DFT results

* Y<sub>2</sub>MnSe<sub>4</sub> [I4<sub>1</sub>/amd, tetragonal], S at the Se position, 1 in 16: AM05 net μ<sub>spin</sub> per cell 20 μ_B, largest single-site spin moment (m<sub>max</sub>) 4.456 μ_B